Crystal & Symmetry & System & Functional & Remark & Result \\
\hline
N$_{3}$Nb$_{4}$ & I4/mmm, #139 & zirconium impurity atoms dissolved, rich limits from the elemental reference phases or the onset of spontaneous vacancy formation, neglecting secondary compound phases & RPBE on r2SCAN geometries & the same calculation in r2SCAN missed its lab check & equilibrium activation energy of diffusion by Nb vacancies, from its most stable site (Nb-rich) 5.08 eV; equilibrium activation energy of diffusion by Nb vacancies, from its most stable site (N-rich) 3.71 eV \\
transition state of the gas-phase silylation MgCp2 + SiH4 → Mg(SiH3)Cp + CpH & - & singlet-state reaction & ωB97X-D3(BJ) & - & H-C distance (forming bond) 1.39 Å; H-C Mayer bond order (forming bond) 0.41 \\
β-Ga$_{2}$O$_{3}$ & - & Vac$_\text{O}$–Ti$_\text{Ga}$, mean bond lengths 2.00 Å to the 6 O neighbours of the Ga site and 2.01 Å to the 4 Ga neighbours of the O site, net magnetization 1 μB at charge +2 and 0 μB at charge +1, metastable configuration of charge +1 & r2SCAN & one charge is never the lowest (negative U); it has rearranged away from the named sites; the pair isn't bound at some charges; this method missed its lab check & transition level above valence band (+2/+1) 1.16 eV; transition level below conduction band (+2/+1) 1.86 eV \\
Al$_{2}$Cu & I4/mcm, #140 & cleavage along the (110) plane, C16 structure, cut between atomic planes 1.35 Å apart, with 1 Al per cell outermost on one side and 2 Al per cell on the other & r2SCAN & - & rigid separation energy (at a rigid opening of 1.05 Å) 1.473 J/m²; rigid separation energy (at a rigid opening of 1.4 Å) 1.852 J/m²; rigid separation energy (at a rigid opening of 1.9 Å) 2.154 J/m²; rigid separation energy (at a rigid opening of 2.6 Å) 2.357 J/m²; rigid separation energy (at a rigid opening of 3.6 Å) 2.476 J/m²; rigid separation energy (rigidly separated, far apart) 2.521 J/m² \\
amorphous gallium zinc oxide with an atomic Ga:Zn ratio of 1:2 & - & O atom (bonded to 4 Zn; 2.98 Å from the defect) at an O vacancy holding one H (charge -1; as H on metal; the missing O was bonded to 1 Ga and 2 Zn; nearest metals Zn at 1.4 Å, Ga at 1.6 Å, Zn at 2.3 Å, Zn at 3.2 Å and Zn at 3.3 Å) & r2SCAN & not checked against measurements; a learned potential made the glass; metals trap two of the electrons, and in HSE06 such forms are almost never as stable as charge +1; without the cell's charged background, about 0.2 eV higher per unit of positive charge; with the core hole its sign may differ & initial-state O 1s binding-energy shift (relative to its element's mean in the defect-free film) -0.08 eV; initial-state O 1s binding-energy shift (relative to the same atom without the defect) -0.05 eV \\
rocksalt MgO/CaO (111) superlattice & - & alternating 3 and 1 cation planes, zero stress & HSE06 on r2SCAN+rVV10 geometries & not checked against measurements & energy relative to 0.75 rock-salt MgO + 0.25 rock-salt CaO 152.0 meV per formula unit \\
wurtzite AlN & - & Si$_\text{Al}$–Ge$_\text{Al}$, charge +1, spin 1/2, about Cs symmetry, nucleus: N with 3 Al at 1.90 to 1.91 Å and 1 Ge at 1.93 Å, 1.93 Å from the atom with the most spin, mean of 2 alike & r2SCAN on HSE06 geometries & this charge is never the stable one & quadrupole coupling eQVzz/h of ¹⁴N 1.73 MHz; net spin on the atom (in its Voronoi cell) 0.058 electrons \\
B$_{2}$Ti & P6/mmm, #191 & Zr diffusion by exchange with a vacancy, occupying the Ti lattice site, associated with a missing Ti atom & r2SCAN & this method missed its lab check; may not be converged with the cell's size & activation energy of diffusion at a fixed vacancy concentration 6.34 eV \\
CSi & F$\bar{4}$3m, #216 & strained along the (111) plane normal, no lateral cell relaxation & PBEsol & - & true tensile stress (at 18% tensile strain) 46.3 GPa \\
amorphous indium gallium oxide with an atomic In:Ga ratio of 2:1 & - & In atom (neighbours O at 2.06, 2.08, 2.10, 2.18 and 2.18 Å; nearest metal Ga at 3.01 Å; 3.03 Å from the defect) at interstitial H (charge +1; as a hydroxyl; nearest metals In at 2.5 Å, In at 2.6 Å, In at 2.8 Å, Ga at 2.9 Å and In at 3.0 Å) & HSE06 ΔSCF on r2SCAN geometries & not checked against measurements; a learned potential made the glass; includes a lasting rearrangement of the glass; without the cell's charged background, about 0.2 eV higher per unit of positive charge & core-level In 3d binding-energy shift (relative to its element's mean in the defect-free film) -0.26 eV \\
periclase (MgO) & - & Vac$_\text{Mg}$–N$_\text{O}$, charge 0, spin 1/2, about Cs symmetry, nucleus: Mg with 5 O at 2.00 to 2.15 Å, 2.55 Å from the atom with the most spin & r2SCAN on HSE06 geometries & this charge is never the stable one & quadrupole coupling eQVzz/h of ²⁵Mg 10.6 MHz; net spin on the atom (in its Voronoi cell) 0.005 electrons \\
Al$_{3}$Ni$_{2}$ & P$\bar{3}$m1, #164 & Ru diffusion by exchange with a vacancy, occupying the Al lattice site, associated with a missing Al atom & RPBE on r2SCAN geometries & not checked against measurements; the host rearranges differently round the pair and the lone vacancy; in the lowest pair an atom of Ni has filled the Al vacancy and left its own site empty & solute-vacancy binding energy (positive if they attract) 0.38 eV \\
ligand exchange [Mo(OH)$_{4}$(H$_{2}$O)$_{2}$] + C$_{2}$H$_{2}$O$_{4}$ → [Mo(C$_{2}$O$_{4}$)(OH)$_{2}$(H$_{2}$O)$_{2}$] + 2 H$_{2}$O in water & - & ligand, in any protonation state: oxalate & PBE0-D3(BJ)/SMD//B3LYP-D4 with 12 explicit outer waters & not checked against measurements, and ωB97M-V/SMD's mean absolute error on binding constants is 2.5 log units & log10 of the equilibrium constant at 25 °C 13.0 \\
SiHI$_{2}$ on NiSi(111) (Ni/Si termination) precovered by 1-dimethylamino-2-propoxide at 1.9 per nm² & - & 1.54 nm² cell, dmap: 1-dimethylamino-2-propoxide & RPBE//rev-vdW-DF2 & the same calculation in rev-vdW-DF2 missed its lab check on clean surfaces; an adsorbed state may be short-lived; the layer has a lower arrangement that the search missed; the clean surface's cell may differ in width & change in adsorption energy from the clean surface (positive if weaker) 0.80 eV \\
hydroxylated α-Al$_{2}$O$_{3}$(0001) with a bridging OH density of 15.3 nm⁻² & - & band of the bend of OH bonded to two Al (the highest in wavenumber of 3 such; 3 modes per cell) at the reacting site before the step O-H* + Si(nPr)Cl3 → O-Si(nPr)Cl2* + HCl, slab model with a cell area of 1.4 nm² & r2SCAN+rVV10 & such values missed their lab check in r2SCAN+rVV10 & harmonic wavenumber (intensity-weighted mean) 923 cm-1; harmonic wavenumber with D in place of H 692 cm-1 \\
amorphous InGaZnO_x (In/Ga/Zn molar ratio 3/1/1) & - & O atom (bonded to 2 In and 1 Ga; 3.30 Å from the defect) at an O vacancy (charge +2; the missing O was bonded to 3 In and 1 Zn; nearest metals In at 2.2 Å, In at 2.4 Å, Zn at 2.7 Å, In at 2.7 Å and Zn at 2.9 Å) & r2SCAN & such values missed their lab check; a learned potential made the glass & quadrupole coupling C_Q of ¹⁷O 5.47 MHz; field-gradient asymmetry η 0.32 \\